Relaxed structures from a DFT study of these cases:
- a 2-atom Ti cluster on hydroxylated α-Al2O3(0001), with 15.3 bridging OH per nm²
- a single Ti adatom on hydroxylated α-Al2O3(0001), with 15.3 bridging OH per nm²
- a 3-atom Ti cluster on hydroxylated α-Al2O3(0001), with 15.3 bridging OH per nm²

They can include metastable forms and reference structures, such as a clean host or a free molecule. Learned potentials proposed many of the starting structures, and made any amorphous part.

A slab (Al49H21O84Ti), relaxed in r2SCAN+rVV10 with the first 35 atoms held:
155
Lattice="12.5758 0 0 -6.2879 10.891 0 0 0 26" pbc="T T F"
Al 0.001 0 2
Al 8.085 1.556 2
Al 3.594 3.112 2
Al -0.897 4.668 2
Al 7.187 6.224 2
Al 2.696 7.78 2
Al -1.796 9.336 2
O 11.002 0.59 2.137
O 1.299 1.069 2.137
O 3.871 1.453 2.137
O 6.511 2.146 2.137
O 9.383 2.625 2.137
O -0.621 3.009 2.137
O 2.019 3.702 2.137
O 4.892 4.181 2.137
O 7.464 4.565 2.137
O -2.472 5.258 2.137
O 0.401 5.737 2.137
O 2.972 6.121 2.137
O 5.612 6.814 2.137
O -4.091 7.293 2.137
O -1.519 7.677 2.137
O 1.121 8.369 2.137
O 3.994 8.848 2.137
O 6.565 9.233 2.137
O -3.37 9.925 2.137
O -0.498 10.404 2.137
O 2.074 10.788 2.137
Al 5.39 1.038 3.002
Al 0.899 2.594 3.002
Al 8.984 4.149 3.002
Al 4.492 5.705 3.002
Al 0.001 7.261 3.002
Al -4.49 8.817 3.002
Al 3.594 10.373 3.002
Al 2.696 0.518 3.282
Al 10.781 2.074 3.281
Al 6.288 3.629 3.278
Al 1.796 5.187 3.281
Al -2.692 6.743 3.281
Al 5.389 8.3 3.279
Al 0.898 9.854 3.284
O 4.277 0.066 4.282
O 6.789 0.564 4.286
O 9.598 0.935 4.28
O -0.214 1.62 4.276
O 2.3 2.115 4.275
O 5.11 2.491 4.283
O 7.866 3.176 4.283
O 10.378 3.671 4.281
O 0.616 4.044 4.274
O 3.378 4.734 4.278
O 5.889 5.226 4.273
O 8.696 5.598 4.276
O -1.116 6.286 4.281
O 1.398 6.783 4.276
O 4.205 7.158 4.278
O 6.971 7.844 4.278
O -3.093 8.337 4.28
O -0.285 8.711 4.279
O 2.478 9.404 4.281
O 4.992 9.893 4.275
O -4.774 10.266 4.276
Al 3.592 3.11 5.147
Al 7.185 6.22 5.128
Al 0.002 -0.001 5.15
Al 8.092 1.555 5.158
Al -0.894 4.663 5.154
Al 2.689 7.781 5.153
Al -1.794 9.332 5.161
Al 5.389 1.032 5.617
Al 0.899 2.591 5.612
Al 8.982 4.148 5.606
Al 4.478 5.716 5.603
Al -0.007 7.26 5.617
Al -4.489 8.821 5.611
Al 3.592 10.375 5.614
O -0.617 3.23 6.45
O 8.36 0.124 6.471
O 11.189 0.478 6.46
O 1.123 0.961 6.459
O 3.877 1.683 6.468
O 6.696 2.043 6.493
O 9.184 2.524 6.477
O 2.208 3.591 6.462
O 4.701 4.092 6.46
O 7.453 4.778 6.463
O -2.304 5.15 6.475
O 0.215 5.627 6.462
O 2.967 6.346 6.461
O 5.794 6.707 6.454
O 8.304 7.177 6.463
O -1.525 7.896 6.469
O 1.304 8.257 6.468
O 3.804 8.743 6.464
O 6.566 9.456 6.456
O -3.184 9.812 6.469
O -0.683 10.296 6.47
Al 6.256 3.63 7.344
Al 2.703 0.516 7.395
Al 10.794 2.067 7.401
Al 1.797 5.187 7.392
Al -2.692 6.73 7.419
Al 5.384 8.313 7.384
Al 0.898 9.847 7.398
Al -0.014 0.025 7.721
Al 8.076 1.564 7.74
Al 3.562 3.136 7.72
Al -0.897 4.674 7.726
Al 7.166 6.294 7.667
Al 2.675 7.798 7.728
Al -1.823 9.338 7.739
H 9.668 3.883 8.444
O 6.933 0.438 8.609
O 9.612 1.104 8.585
O -0.42 1.538 8.607
O 2.457 1.998 8.611
O 5.114 2.708 8.577
O -2.019 3.54 8.585
O 0.636 4.198 8.553
O 3.174 4.66 8.622
O -1.325 6.191 8.617
O 1.544 6.667 8.602
O 4.226 7.3 8.556
O 6.752 7.778 8.602
O -2.969 8.205 8.588
O -0.277 8.87 8.569
O 2.275 9.316 8.629
O 5.133 9.784 8.592
O -4.765 10.434 8.567
O -2.217 10.868 8.63
H 4.836 0.575 8.669
H 0.305 2.178 8.674
O 7.725 3.052 8.742
O 6.192 5.079 8.682
H 3.897 5.308 8.651
O 8.661 5.788 8.694
H -0.588 6.822 8.655
H 7.508 8.388 8.652
H 3.021 9.939 8.668
H 9.828 1.467 9.446
H 2.842 1.723 9.447
H 5.484 9.521 9.446
H 7.298 0.171 9.456
H 5.201 3.071 9.46
H 0.761 4.386 9.483
H 1.89 6.389 9.453
H 4.417 7.516 9.469
H -2.732 7.882 9.46
H -0.108 9.085 9.485
H -4.608 10.688 9.476
Ti 7.653 4.601 9.617
H 9.855 4.151 10.641
H 9.359 4.248 11.204
H 7.239 4.63 11.33

A slab (Al49H21O84Ti), relaxed in PBEsol with the first 35 atoms held:
155
Lattice="12.5758 0 0 -6.2879 10.891 0 0 0 26" pbc="T T F"
Al 0.001 0 2
Al 8.085 1.556 2
Al 3.594 3.112 2
Al -0.897 4.668 2
Al 7.187 6.224 2
Al 2.696 7.78 2
Al -1.796 9.336 2
O 11.002 0.59 2.137
O 1.299 1.069 2.137
O 3.871 1.453 2.137
O 6.511 2.146 2.137
O 9.383 2.625 2.137
O -0.621 3.009 2.137
O 2.019 3.702 2.137
O 4.892 4.181 2.137
O 7.464 4.565 2.137
O -2.472 5.258 2.137
O 0.401 5.737 2.137
O 2.972 6.121 2.137
O 5.612 6.814 2.137
O -4.091 7.293 2.137
O -1.519 7.677 2.137
O 1.121 8.369 2.137
O 3.994 8.848 2.137
O 6.565 9.233 2.137
O -3.37 9.925 2.137
O -0.498 10.404 2.137
O 2.074 10.788 2.137
Al 5.39 1.038 3.002
Al 0.899 2.594 3.002
Al 8.984 4.149 3.002
Al 4.492 5.705 3.002
Al 0.001 7.261 3.002
Al -4.49 8.817 3.002
Al 3.594 10.373 3.002
Al 2.696 0.518 3.294
Al 10.781 2.075 3.293
Al 6.288 3.629 3.29
Al 1.796 5.187 3.292
Al -2.692 6.744 3.293
Al 5.389 8.301 3.291
Al 0.898 9.854 3.295
O 4.276 0.068 4.293
O 6.788 0.561 4.296
O 9.6 0.934 4.29
O -0.215 1.622 4.286
O 2.299 2.113 4.285
O 5.113 2.49 4.293
O 7.865 3.178 4.294
O 10.377 3.668 4.29
O 0.618 4.044 4.285
O 3.376 4.736 4.288
O 5.888 5.224 4.283
O 8.699 5.598 4.286
O -1.118 6.288 4.291
O 1.396 6.781 4.287
O 4.208 7.157 4.287
O 6.97 7.846 4.288
O -3.094 8.336 4.29
O -0.282 8.712 4.289
O 2.477 9.405 4.291
O 4.99 9.892 4.286
O -4.771 10.266 4.286
Al 7.185 6.221 5.142
Al 8.091 1.555 5.17
Al 3.592 3.11 5.161
Al -0.895 4.663 5.168
Al 2.689 7.781 5.166
Al -1.794 9.333 5.174
Al -6.285 10.89 5.164
Al 5.388 1.033 5.629
Al 0.897 2.591 5.624
Al 8.981 4.148 5.621
Al 4.479 5.716 5.615
Al -0.007 7.26 5.628
Al -4.488 8.821 5.624
Al 3.592 10.374 5.627
O 8.359 0.122 6.488
O 11.189 0.477 6.48
O 1.124 0.961 6.478
O 3.878 1.685 6.488
O 6.697 2.042 6.514
O 9.184 2.522 6.496
O -0.62 3.232 6.47
O 2.208 3.59 6.482
O 4.701 4.092 6.479
O 7.452 4.778 6.486
O -2.304 5.151 6.493
O 0.215 5.626 6.48
O 2.966 6.347 6.478
O 5.796 6.707 6.472
O 8.305 7.175 6.48
O -1.525 7.898 6.486
O 1.305 8.256 6.487
O 3.805 8.742 6.484
O 6.567 9.458 6.474
O -3.184 9.813 6.49
O -0.683 10.296 6.491
Al 2.704 0.518 7.417
Al 10.794 2.067 7.426
Al 6.256 3.63 7.372
Al 1.795 5.187 7.412
Al -2.689 6.732 7.438
Al 5.386 8.312 7.403
Al 0.898 9.844 7.419
Al -0.015 0.027 7.748
Al 3.56 3.14 7.749
Al 7.167 6.294 7.696
Al 8.075 1.558 7.764
Al -0.899 4.676 7.755
Al 2.674 7.797 7.755
Al -1.825 9.339 7.766
H 9.645 3.888 8.459
O 6.925 0.432 8.643
O 9.615 1.089 8.615
O -0.418 1.546 8.639
O 5.117 2.705 8.614
O -2.031 3.54 8.62
O 0.638 4.178 8.58
O -1.319 6.204 8.646
O 1.536 6.663 8.637
O 4.229 7.279 8.583
O 6.758 7.787 8.634
O -2.981 8.204 8.618
O -0.275 8.851 8.597
O 5.127 9.778 8.628
O -4.762 10.424 8.6
H 4.866 0.58 8.691
O 2.461 1.994 8.655
H 0.313 2.204 8.695
O 3.177 4.675 8.652
O 6.187 5.078 8.722
H 3.898 5.348 8.659
O 8.672 5.782 8.724
H -0.57 6.846 8.671
H 7.53 8.403 8.671
O 2.279 9.323 8.663
H 3.041 9.952 8.691
O -2.209 10.876 8.667
O 7.73 3.049 8.775
H 7.34 0.134 9.47
H 9.837 1.49 9.47
H 2.919 1.676 9.451
H 5.202 3.124 9.485
H 0.772 4.397 9.512
H 1.934 6.349 9.465
H 4.424 7.529 9.498
H -2.712 7.85 9.48
H -0.106 9.101 9.515
H 5.536 9.481 9.457
H -4.614 10.733 9.505
Ti 7.661 4.599 9.643
H 9.753 4.051 10.616
H 9.234 4.174 11.187
H 7.277 4.643 11.367

A slab (Al49H21O84Ti), relaxed in rev-vdW-DF2 with the first 35 atoms held:
155
Lattice="12.5758 0 0 -6.2879 10.891 0 0 0 26" pbc="T T F"
Al 0.001 0 2
Al 8.085 1.556 2
Al 3.594 3.112 2
Al -0.897 4.668 2
Al 7.187 6.224 2
Al 2.696 7.78 2
Al -1.796 9.336 2
O 11.002 0.59 2.137
O 1.299 1.069 2.137
O 3.871 1.453 2.137
O 6.511 2.146 2.137
O 9.383 2.625 2.137
O -0.621 3.009 2.137
O 2.019 3.702 2.137
O 4.892 4.181 2.137
O 7.464 4.565 2.137
O -2.472 5.258 2.137
O 0.401 5.737 2.137
O 2.972 6.121 2.137
O 5.612 6.814 2.137
O -4.091 7.293 2.137
O -1.519 7.677 2.137
O 1.121 8.369 2.137
O 3.994 8.848 2.137
O 6.565 9.233 2.137
O -3.37 9.925 2.137
O -0.498 10.404 2.137
O 2.074 10.788 2.137
Al 5.39 1.038 3.002
Al 0.899 2.594 3.002
Al 8.984 4.149 3.002
Al 4.492 5.705 3.002
Al 0.001 7.261 3.002
Al -4.49 8.817 3.002
Al 3.594 10.373 3.002
Al 2.696 0.518 3.301
Al 10.781 2.074 3.301
Al 6.288 3.629 3.298
Al 1.796 5.187 3.3
Al -2.692 6.744 3.301
Al 5.389 8.301 3.299
Al 0.898 9.854 3.304
O 4.275 0.066 4.303
O 6.789 0.561 4.306
O 9.599 0.936 4.3
O -0.216 1.62 4.296
O 2.3 2.112 4.296
O 5.111 2.491 4.304
O 7.864 3.177 4.303
O 10.379 3.668 4.3
O 0.618 4.045 4.294
O 3.375 4.735 4.298
O 5.889 5.223 4.293
O 8.698 5.599 4.295
O -1.118 6.287 4.301
O 1.398 6.781 4.297
O 4.207 7.159 4.298
O 6.969 7.845 4.298
O -3.093 8.335 4.3
O -0.283 8.713 4.3
O 2.476 9.404 4.302
O 4.992 9.892 4.296
O -4.772 10.268 4.296
Al 8.091 1.555 5.186
Al 3.592 3.11 5.175
Al -0.894 4.663 5.182
Al 7.185 6.22 5.155
Al 2.689 7.781 5.182
Al -1.794 9.332 5.189
Al -6.286 10.89 5.179
Al 5.388 1.032 5.646
Al 0.898 2.591 5.641
Al 8.983 4.147 5.636
Al 4.478 5.716 5.631
Al -0.007 7.26 5.646
Al -4.489 8.822 5.64
Al 3.592 10.375 5.644
O 8.358 0.121 6.51
O 11.188 0.479 6.5
O 1.125 0.961 6.499
O 3.876 1.682 6.508
O 6.695 2.043 6.534
O 9.184 2.523 6.517
O -0.619 3.229 6.488
O 2.207 3.592 6.503
O 4.702 4.092 6.498
O 7.453 4.776 6.505
O -2.305 5.152 6.513
O 0.217 5.627 6.501
O 2.966 6.345 6.5
O 5.794 6.708 6.492
O 8.307 7.176 6.5
O -1.526 7.896 6.507
O 1.304 8.258 6.508
O 3.807 8.742 6.505
O 6.565 9.455 6.496
O -3.185 9.813 6.51
O -0.682 10.297 6.512
Al 2.703 0.516 7.444
Al 6.255 3.631 7.392
Al 1.798 5.187 7.441
Al 5.386 8.311 7.432
Al 0.898 9.846 7.447
Al 10.793 2.07 7.452
Al -2.689 6.731 7.465
Al 7.168 6.292 7.718
Al -0.015 0.026 7.775
Al 8.075 1.563 7.793
Al 3.56 3.136 7.773
Al -0.897 4.675 7.78
Al 2.675 7.798 7.783
Al -1.824 9.339 7.793
H 9.65 3.898 8.515
O 9.614 1.091 8.646
O 5.117 2.698 8.637
O -2.029 3.543 8.645
O 0.639 4.183 8.612
O 4.23 7.282 8.615
O -2.981 8.206 8.648
O -0.275 8.854 8.629
O -4.763 10.422 8.629
O 6.921 0.439 8.671
H 4.854 0.585 8.732
O -0.416 1.544 8.671
O 2.449 1.999 8.677
H 0.317 2.192 8.738
O 3.181 4.667 8.684
O 6.181 5.079 8.743
H 3.907 5.328 8.71
O -1.319 6.2 8.678
O 1.534 6.668 8.665
H -0.572 6.838 8.715
O 6.759 7.781 8.664
H 7.525 8.399 8.713
O 2.281 9.321 8.693
O 5.122 9.783 8.654
H 3.037 9.951 8.732
O -2.211 10.874 8.695
O 7.727 3.049 8.818
O 8.666 5.782 8.76
H 7.3 0.166 9.523
H 9.831 1.469 9.513
H 2.853 1.714 9.512
H 5.2 3.074 9.526
H 0.765 4.385 9.549
H 1.895 6.382 9.518
H 4.422 7.511 9.535
H -2.729 7.872 9.524
H 5.488 9.515 9.511
H -4.61 10.692 9.545
H -0.109 9.086 9.553
Ti 7.644 4.604 9.69
H 9.886 4.097 10.77
H 9.381 4.208 11.332
H 7.238 4.654 11.412

A slab (Al49H21O84Ti2), relaxed in r2SCAN+rVV10 with the first 35 atoms held:
156
Lattice="12.5758 0 0 -6.2879 10.891 0 0 0 26" pbc="T T F"
Al 0.001 0 2
Al 8.085 1.556 2
Al 3.594 3.112 2
Al -0.897 4.668 2
Al 7.187 6.224 2
Al 2.696 7.78 2
Al -1.796 9.336 2
O 11.002 0.59 2.137
O 1.299 1.069 2.137
O 3.871 1.453 2.137
O 6.511 2.146 2.137
O 9.383 2.625 2.137
O -0.621 3.009 2.137
O 2.019 3.702 2.137
O 4.892 4.181 2.137
O 7.464 4.565 2.137
O -2.472 5.258 2.137
O 0.401 5.737 2.137
O 2.972 6.121 2.137
O 5.612 6.814 2.137
O -4.091 7.293 2.137
O -1.519 7.677 2.137
O 1.121 8.369 2.137
O 3.994 8.848 2.137
O 6.565 9.233 2.137
O -3.37 9.925 2.137
O -0.498 10.404 2.137
O 2.074 10.788 2.137
Al 5.39 1.038 3.002
Al 0.899 2.594 3.002
Al 8.984 4.149 3.002
Al 4.492 5.705 3.002
Al 0.001 7.261 3.002
Al -4.49 8.817 3.002
Al 3.594 10.373 3.002
Al 2.695 0.52 3.281
Al 10.781 2.076 3.282
Al 6.288 3.632 3.282
Al 1.798 5.186 3.281
Al -2.695 6.742 3.28
Al 5.391 8.297 3.281
Al 0.899 9.854 3.279
O 4.277 0.065 4.278
O 6.789 0.561 4.28
O 9.595 0.933 4.28
O -0.218 1.622 4.278
O 2.296 2.115 4.274
O 5.107 2.489 4.283
O 7.868 3.179 4.282
O 10.382 3.673 4.282
O 0.615 4.045 4.276
O 3.379 4.732 4.281
O 5.892 5.224 4.279
O 8.701 5.601 4.282
O -1.115 6.289 4.284
O 1.399 6.784 4.276
O 4.209 7.156 4.276
O 6.973 7.842 4.282
O -3.092 8.335 4.277
O -0.283 8.715 4.279
O 2.478 9.402 4.284
O 4.991 9.895 4.277
O -4.775 10.266 4.277
Al 0.001 0 5.149
Al 8.082 1.56 5.141
Al 2.7 7.775 5.15
Al -1.798 9.336 5.143
Al 3.589 3.11 5.161
Al -0.893 4.665 5.156
Al 7.189 6.216 5.153
Al 5.386 1.053 5.614
Al 0.899 2.596 5.61
Al 8.982 4.152 5.623
Al 4.488 5.7 5.615
Al 0.001 7.256 5.607
Al -4.497 8.812 5.61
Al 3.596 10.374 5.609
O 8.357 0.123 6.473
O 11.185 0.481 6.464
O 1.104 0.958 6.455
O 3.854 1.665 6.451
O 6.702 2.032 6.489
O 9.211 2.521 6.464
O -0.618 3.237 6.462
O 2.205 3.587 6.463
O 4.702 4.073 6.472
O 7.475 4.783 6.478
O -2.293 5.147 6.486
O 0.216 5.631 6.464
O 2.968 6.348 6.457
O 5.797 6.704 6.455
O 8.305 7.188 6.479
O -1.511 7.911 6.462
O 1.303 8.256 6.464
O 3.803 8.743 6.464
O 6.558 9.452 6.458
O -3.186 9.806 6.46
O -0.677 10.318 6.474
Al 2.673 0.512 7.374
Al 10.806 2.086 7.4
Al 6.261 3.647 7.426
Al 1.809 5.182 7.39
Al -2.676 6.747 7.37
Al 5.386 8.294 7.385
Al 0.902 9.84 7.353
Al 12.545 0.011 7.721
Al 8.13 1.591 7.691
Al 3.574 3.116 7.743
Al -0.911 4.689 7.737
Al 7.133 6.232 7.717
Al 2.676 7.795 7.726
Al -1.817 9.369 7.714
H 4.719 0.674 8.581
O 9.643 1.094 8.562
O -0.4 1.537 8.623
O 2.406 1.99 8.587
H 0.372 2.127 8.642
O 5.056 2.631 8.625
O -2.015 3.554 8.631
O 0.636 4.22 8.563
O 3.166 4.649 8.619
O -1.309 6.223 8.615
O 1.541 6.678 8.603
H -0.538 6.816 8.638
O 4.22 7.314 8.553
O 6.756 7.772 8.619
O -2.903 8.221 8.637
H 7.48 8.42 8.632
O -0.268 8.938 8.574
O 2.277 9.343 8.607
O 5.121 9.777 8.594
H 3.058 9.926 8.618
O -4.778 10.406 8.553
O -2.253 10.879 8.613
O 7.02 0.483 8.741
O 7.643 2.993 8.687
O 6.173 5.061 8.672
H 3.946 5.225 8.689
O 8.689 5.841 8.686
H 2.758 1.75 9.448
H -1.596 3.264 9.445
H 1.9 6.402 9.45
H 8.811 6.506 9.371
H -2.405 7.948 9.415
H 5.464 9.509 9.45
H 1.25 10.874 9.391
H 9.781 1.382 9.466
H 0.829 4.421 9.478
H 4.425 7.474 9.473
H -0.141 9.231 9.478
H -4.589 10.643 9.461
Ti 6.285 2.181 9.924
Ti 7.471 4.479 10.001
H 6.327 3.59 11.164
H 8.135 5.574 11.549
H 7.472 5.203 11.832

A slab (Al49H21O84Ti2, net moment 4 μB), relaxed in r2SCAN+rVV10 with the first 35 atoms held:
156
Lattice="12.5758 0 0 -6.2879 10.891 0 0 0 26" pbc="T T F"
Al 0.001 0 2
Al 8.085 1.556 2
Al 3.594 3.112 2
Al -0.897 4.668 2
Al 7.187 6.224 2
Al 2.696 7.78 2
Al -1.796 9.336 2
O 11.002 0.59 2.137
O 1.299 1.069 2.137
O 3.871 1.453 2.137
O 6.511 2.146 2.137
O 9.383 2.625 2.137
O -0.621 3.009 2.137
O 2.019 3.702 2.137
O 4.892 4.181 2.137
O 7.464 4.565 2.137
O -2.472 5.258 2.137
O 0.401 5.737 2.137
O 2.972 6.121 2.137
O 5.612 6.814 2.137
O -4.091 7.293 2.137
O -1.519 7.677 2.137
O 1.121 8.369 2.137
O 3.994 8.848 2.137
O 6.565 9.233 2.137
O -3.37 9.925 2.137
O -0.498 10.404 2.137
O 2.074 10.788 2.137
Al 5.39 1.038 3.002
Al 0.899 2.594 3.002
Al 8.984 4.149 3.002
Al 4.492 5.705 3.002
Al 0.001 7.261 3.002
Al -4.49 8.817 3.002
Al 3.594 10.373 3.002
Al 2.695 0.516 3.282
Al 10.78 2.074 3.282
Al 6.292 3.632 3.278
Al 1.795 5.188 3.281
Al -2.694 6.742 3.281
Al 5.39 8.3 3.281
Al 0.898 9.854 3.283
O 4.275 0.066 4.286
O 6.787 0.559 4.285
O 9.593 0.93 4.281
O -0.213 1.62 4.278
O 2.304 2.117 4.285
O 5.107 2.489 4.279
O 7.866 3.174 4.273
O 10.384 3.669 4.275
O 0.622 4.043 4.282
O 3.38 4.733 4.287
O 5.886 5.228 4.274
O 8.703 5.602 4.264
O -1.111 6.287 4.28
O 1.401 6.781 4.281
O 4.201 7.156 4.281
O 6.97 7.847 4.275
O -3.093 8.341 4.275
O -0.286 8.711 4.284
O 2.473 9.403 4.286
O 4.987 9.893 4.278
O -4.775 10.27 4.276
Al 3.603 3.112 5.139
Al 7.195 6.225 5.143
Al 8.086 1.56 5.157
Al -0.898 4.663 5.156
Al 2.69 7.779 5.152
Al -1.802 9.327 5.161
Al 6.286 10.889 5.151
Al 5.391 1.027 5.608
Al 0.9 2.59 5.615
Al 8.991 4.153 5.602
Al 4.501 5.711 5.607
Al -0.021 7.26 5.618
Al -4.495 8.817 5.612
Al 3.582 10.38 5.618
O 9.188 2.516 6.45
O 7.47 4.802 6.412
O 8.345 0.126 6.485
O 11.18 0.481 6.464
O 1.122 0.966 6.466
O 3.885 1.669 6.484
O 6.672 2.041 6.479
O -0.609 3.229 6.459
O 2.223 3.595 6.485
O 4.722 4.071 6.483
O -2.288 5.144 6.463
O 0.218 5.627 6.461
O 2.978 6.327 6.486
O 5.793 6.718 6.452
O 8.299 7.191 6.455
O -1.537 7.886 6.475
O 1.3 8.251 6.472
O 3.796 8.742 6.471
O 6.561 9.466 6.455
O -3.193 9.809 6.47
O -0.696 10.293 6.477
Al 2.694 0.504 7.396
Al 10.777 2.074 7.405
Al 6.356 3.682 7.357
Al 1.771 5.185 7.373
Al 5.394 8.308 7.378
Al 0.879 9.854 7.388
Al -2.731 6.687 7.464
Al 12.548 0.029 7.723
Al 8.068 1.604 7.736
Al 3.596 3.103 7.691
Al -0.905 4.666 7.731
Al 7.198 6.29 7.708
Al 2.664 7.819 7.727
Al -1.848 9.291 7.733
H 3.836 5.471 8.421
H 9.657 3.916 8.505
O 6.856 0.492 8.624
O 9.584 1.108 8.595
O -0.436 1.538 8.613
O 2.483 2.009 8.625
O 7.642 3.085 8.606
O -2.03 3.54 8.583
O 0.656 4.203 8.561
O 6.158 5.127 8.602
O 8.665 5.787 8.645
O -1.306 6.186 8.623
O 1.57 6.647 8.605
H -0.574 6.823 8.632
O 4.205 7.31 8.582
O 6.742 7.797 8.606
O -2.983 8.193 8.602
O -0.28 8.877 8.562
O 2.246 9.341 8.63
O 5.12 9.783 8.592
O -4.775 10.45 8.574
O -2.238 10.821 8.648
H 4.898 0.391 8.665
H 0.284 2.182 8.69
O 3.315 4.675 8.668
H 7.499 8.404 8.659
H 2.99 9.969 8.675
O 5.07 2.789 8.764
H 5.603 1.998 8.936
H 9.79 1.506 9.445
H 2.888 1.702 9.44
H 5.488 9.523 9.439
H 7.229 0.222 9.47
H 0.729 4.44 9.487
H 1.893 6.408 9.477
H 4.356 7.617 9.479
H -2.775 7.862 9.479
H -0.105 9.036 9.489
H -4.628 10.697 9.487
Ti 7.739 4.574 9.833
Ti 5.062 4.474 10.081
H 9.283 3.772 10.84
H 9.124 4.426 11.263
H 6.5 4.814 11.287

A slab (Al49H21O84Ti2, net moment 4 μB), relaxed in PBEsol with the first 35 atoms held:
156
Lattice="12.5758 0 0 -6.2879 10.891 0 0 0 26" pbc="T T F"
Al 0.001 0 2
Al 8.085 1.556 2
Al 3.594 3.112 2
Al -0.897 4.668 2
Al 7.187 6.224 2
Al 2.696 7.78 2
Al -1.796 9.336 2
O 11.002 0.59 2.137
O 1.299 1.069 2.137
O 3.871 1.453 2.137
O 6.511 2.146 2.137
O 9.383 2.625 2.137
O -0.621 3.009 2.137
O 2.019 3.702 2.137
O 4.892 4.181 2.137
O 7.464 4.565 2.137
O -2.472 5.258 2.137
O 0.401 5.737 2.137
O 2.972 6.121 2.137
O 5.612 6.814 2.137
O -4.091 7.293 2.137
O -1.519 7.677 2.137
O 1.121 8.369 2.137
O 3.994 8.848 2.137
O 6.565 9.233 2.137
O -3.37 9.925 2.137
O -0.498 10.404 2.137
O 2.074 10.788 2.137
Al 5.39 1.038 3.002
Al 0.899 2.594 3.002
Al 8.984 4.149 3.002
Al 4.492 5.705 3.002
Al 0.001 7.261 3.002
Al -4.49 8.817 3.002
Al 3.594 10.373 3.002
Al 2.694 0.516 3.293
Al 10.78 2.074 3.293
Al 6.291 3.632 3.288
Al 1.796 5.188 3.294
Al -2.693 6.742 3.292
Al 5.39 8.3 3.293
Al 0.898 9.853 3.295
O 4.274 0.067 4.296
O 6.786 0.556 4.293
O 9.594 0.929 4.29
O -0.215 1.622 4.288
O 2.302 2.114 4.295
O 5.109 2.489 4.288
O 7.865 3.177 4.282
O 10.383 3.667 4.285
O 0.625 4.043 4.292
O 3.38 4.735 4.298
O 5.885 5.226 4.284
O 8.706 5.603 4.273
O -1.112 6.288 4.289
O 1.4 6.779 4.291
O 4.204 7.156 4.291
O 6.969 7.85 4.284
O -3.094 8.339 4.284
O -0.283 8.711 4.294
O 2.472 9.405 4.297
O 4.985 9.891 4.289
O -4.773 10.27 4.286
Al 12.573 -0.001 5.165
Al 8.085 1.561 5.166
Al 3.602 3.11 5.154
Al -0.896 4.662 5.17
Al 7.196 6.227 5.152
Al 2.69 7.778 5.166
Al -1.801 9.326 5.174
Al 5.388 1.025 5.619
Al 0.899 2.59 5.629
Al 8.995 4.154 5.614
Al 4.5 5.712 5.62
Al -0.02 7.258 5.63
Al -4.495 8.819 5.623
Al 3.581 10.379 5.631
O 7.472 4.809 6.427
O 8.34 0.128 6.505
O 11.176 0.482 6.485
O 1.122 0.965 6.483
O 3.886 1.669 6.503
O 6.669 2.041 6.492
O 9.186 2.515 6.466
O -0.611 3.23 6.477
O 2.226 3.593 6.505
O 4.725 4.068 6.503
O -2.285 5.146 6.478
O 0.22 5.626 6.48
O 2.978 6.328 6.504
O 5.797 6.719 6.47
O 8.305 7.191 6.471
O -1.538 7.885 6.492
O 1.3 8.25 6.491
O 3.794 8.74 6.491
O 6.56 9.468 6.472
O -3.193 9.809 6.49
O -0.698 10.291 6.495
Al 2.693 0.503 7.42
Al 10.773 2.077 7.435
Al 6.358 3.686 7.357
Al 1.774 5.183 7.398
Al 5.394 8.309 7.399
Al 0.875 9.852 7.408
Al -2.723 6.686 7.483
Al 3.598 3.102 7.724
Al 7.208 6.299 7.731
Al 12.543 0.031 7.75
Al 8.065 1.603 7.754
Al -0.903 4.666 7.76
Al 2.66 7.822 7.756
Al -1.853 9.288 7.762
H 3.835 5.515 8.454
O 9.574 1.107 8.635
O -0.436 1.545 8.643
O 7.627 3.093 8.618
O -2.037 3.542 8.616
H 9.645 3.946 8.55
O 0.663 4.185 8.59
O 6.151 5.136 8.628
O 1.569 6.641 8.643
H -0.558 6.844 8.65
O 4.207 7.286 8.605
O 6.749 7.807 8.636
O -2.995 8.185 8.634
O -0.278 8.86 8.588
O 5.109 9.777 8.623
O -4.776 10.436 8.605
H 4.925 0.387 8.688
O 6.827 0.505 8.655
O 2.483 2.001 8.662
H 0.29 2.206 8.711
O 3.33 4.684 8.7
O 8.672 5.767 8.675
O -1.299 6.195 8.652
H 7.516 8.427 8.679
O 2.242 9.356 8.662
H 2.998 9.993 8.702
O -2.233 10.824 8.683
O 5.061 2.773 8.831
H 5.652 1.992 8.959
H 2.953 1.661 9.443
H 7.226 0.224 9.497
H 9.77 1.558 9.475
H 0.735 4.449 9.519
H 1.938 6.38 9.504
H 4.364 7.586 9.515
H -2.755 7.824 9.502
H -0.094 9.043 9.519
H 5.518 9.485 9.454
H -4.636 10.734 9.515
Ti 7.719 4.559 9.85
Ti 5.081 4.464 10.072
H 9.175 3.717 10.884
H 9.057 4.434 11.281
H 6.487 4.721 11.297
